rev-vdW-DF2 predicts that SnPbO₂ (space group P4/nmm) has a directionally averaged hole effective mass (harmonic mean) of 2.034 m₀.

HSE06@PBE predicts that Mg₂SnGeO₆ (space group R3) (+1.6% uniaxial strain along [1-100]) has a theoretical VBM–CBM gap of 4.80 eV.

DFT-PBEsol gives Ta3NbN4 (space group Cm) a V/N of 10.5 A^3/atom.

DFT-PBE gives fluorite CdF₂ a ΔHf of -2.22 eV atom⁻¹. When it is measured, the formation enthalpy is -2.384 eV/atom (298 K).

r2SCAN+D3(BJ) predicts that In4SeS3 (space group P1) (-1.5% biaxial strain in the (001) plane) has a longest Se bond length in the first coordination shell of 2.684 Å and a (001) out-of-plane strain of 0.597 %.

DFT-PBE predicts that MnV₂CSn (space group P4/mmm) has a unit-cell edge length a of 4.059 Å and a c of 4.009 Å.

SevenNet-l3i5 (machine-learned potential) predicts that Co2NiCu2Al5 (space group P4mm) has a V/N of 12.6 A^3/atom.

HSE06@PBE gives Al3Sb2P (space group Cmc21) a theoretical VBM–CBM gap of 1.87 eV.

GFN1-xTB (tight binding) gives ZB InP (+2% biaxial strain in the (001) plane, other dimensions held) a strain-induced change in total energy of 9.270 meV atom⁻¹ and a ⟨σ∥⟩ (tension positive) of 2.655 GPa.

DFT (LDA) gives Nb₂TiVO₈ (space group Pmmm) (remark: doubtful: the cells may be in different spin or electronic states, so their differences needn't come from the stated change) a DOS within ~0.4 eV of EF of 0.534 states/eV per atom.

PET-OMat-S (machine-learned potential) predicts that Si3N4 (space group Fd-3m) (on the lattice of Ge3N4) has a G_VRH of 141.1 GPa, a Young's modulus E in the Hill approximation of 298.0 GPa, a stiffness matrix element C11 of 222.5 GPa, a stiffness matrix element C12 of 56.54 GPa, a stiffness matrix element C44 of 201.3 GPa and a VRH Poisson's ratio of 0.056. Experiment gives unstrained Si3N4 (P63/m) a Young's modulus of 310 GPa (ceramic, hot-pressed, >95% Si3N4). Experiment gives unstrained Si3N4 (phase not stated) a Poisson's ratio of 0.24 (ceramic, hot-pressed). Experiment gives unstrained Si3N4 (β, P63/m) a shear modulus of 122 GPa.

DFT-PBE predicts that a sheet of GeS (-1.5% biaxial strain in its plane) (remark: without LO-TO splitting) has a highest optical phonon frequency at Γ of 330 cm⁻¹.